Compound	System	Theory	Remark	Result
InGaZnO4 with an amorphous structure	Zn atom (bonded to 4 O and 1 H; to 5 O without the defect; 1.68 Å from the defect) at interstitial H (charge -1; as H on metal; nearest metals Zn at 1.6 Å, Zn at 1.7 Å, In at 3.2 Å, In at 3.2 Å and Ga at 3.3 Å)	r2SCAN	such values missed their lab check; a learned potential made the glass; usually not the lowest form at this charge	QCC C_Q for Zn-67 17.4 MHz; η (EFG) 0.64
amorphous In-Zn oxide (In:Zn = 1:3)	Zn atom (bonded to 4 O; 3.39 Å from the defect) at an O vacancy holding two H (charge +2; as one H on metal and a hydroxyl; the missing O was bonded to 1 In and 3 Zn; nearest metals Zn at 2.0 Å, Zn at 2.3 Å, Zn at 2.4 Å, In at 2.4 Å and Zn at 3.2 Å)	LAK on r²SCAN geometries	such values missed their lab check; a learned potential made the glass	QCC C_Q for Zn-67 39.9 MHz
amorphous In-Ga-Zn oxide (In:Ga:Zn = 5:1:6)	Zn atom (bonded to 4 O at 1.89 to 2.04 Å), defect-free, quenched sample 1	HSE06 on r²SCAN geometries	such values missed their lab check; a learned potential made the glass	QCC C_Q for Zn-67 -24.5 MHz
non-crystalline In–Ga–Zn oxide with [In]:[Ga]:[Zn] = 1:1:2	Zn atom (bonded to 4 O at 1.88 to 2.00 Å), pristine, quenched model 3	HSE06 on r²SCAN geometries	such values missed their lab check; a learned potential made the glass	QCC C_Q for Zn-67 -21.5 MHz
non-crystalline In–Ga–Zn oxide with [In]:[Ga]:[Zn] = 2:2:1	Zn atom (bonded to 5 O; to 4 O without the defect; 3.75 Å from the defect) at interstitial H (charge -1; as H on metal; nearest metals Zn at 1.6 Å, In at 2.0 Å, In at 3.3 Å, Ga at 3.4 Å and In at 3.6 Å)	r2SCAN	such values missed their lab check; a learned potential made the glass; usually not the lowest form at this charge; includes a lasting rearrangement of the glass	QCC C_Q for Zn-67 12.8 MHz; η (EFG) 0.81
amorphous Ga-Zn oxide (Ga:Zn = 1:5)	Zn atom (bonded to 4 O; to 3 O without the defect; 3.78 Å from the defect) at an O vacancy (charge 0; the missing O was bonded to 4 Zn; nearest metals Zn at 1.5 Å, Zn at 1.6 Å, Zn at 2.3 Å, Zn at 2.4 Å and Zn at 3.6 Å)	LAK on r²SCAN geometries	such values missed their lab check; a learned potential made the glass	QCC C_Q for Zn-67 41.1 MHz
amorphous In-Ga-Zn oxide (In:Ga:Zn = 1:3:2)	Zn atom (bonded to 4 O and 1 H; to 5 O without the defect; 2.07 Å from the defect) at an O vacancy holding one H (charge +1; as H on metal; the missing O was bonded to 1 Ga and 3 Zn; nearest metals Ga at 1.7 Å, Zn at 2.1 Å, Zn at 2.1 Å, Zn at 2.3 Å and Ga at 3.0 Å)	LAK on r²SCAN geometries	such values missed their lab check; a learned potential made the glass; the sign means little, as η is near 1	QCC C_Q for Zn-67 22.7 MHz
amorphous GaZnO_x (Ga/Zn = 1/2)	Zn atom (bonded to 4 O; 3.41 Å from the defect) at an O vacancy (charge +2; the missing O was bonded to 4 Zn; nearest metals Zn at 2.1 Å, Zn at 2.4 Å, Zn at 2.5 Å, Zn at 2.9 Å and Ga at 3.0 Å)	LAK on r²SCAN geometries	such values missed their lab check; a learned potential made the glass; includes a lasting rearrangement of the glass	QCC C_Q for Zn-67 18.5 MHz